Computed values

At the DFT (r2SCAN) level, Fe2CaOS2 (Pmmn) shows a theoretical band gap Eg of 0.00 eV.
According to DFT (PBE), Li2MgTiO4 (I-4m2) has a magnetic moment per atom of 0.00 Bohr magnetons per atom.
According to DFT (r2SCAN), the lithium tantalum oxide Li7TaO6 (R3) has a density of 4.22 g/cc, an energy above the lowest-energy combination of other phases of 32 meV/atom and an E_coh of 4.95 eV/atom.
At the r²SCAN+D4 level, LaO(NO3) (Pmmn) shows a volume of 12.8 Å^3/atom.